DFT results

## TiSiC2(11-20) slab (space group P3m1, no. 156), 8.1-Å-thick slab
SevenNet-l3i5 (machine-learned potential) results
surface energy per unit area: 1.62 J/m2